Simulation summary

Q: What does r²SCAN give for a (014) slab of C2 Ta1 Th1 [Pnma, orthorhombic]?
A: The surface energy γ is 2.2 J m-2.

Task: estimate the r²SCAN+U, scaled to measurement result for Ca1 F2 [Fm-3m, cubic].
Answer: Mn²⁺ emission energy (r2SCAN+U) 2.41 eV